At the PET-OMat-S (machine-learned potential) level, CdZn₃SSe₃ (space group Cm, monoclinic) (remark: without LO-TO splitting) shows an ω_max(Γ) of 278 cm⁻¹.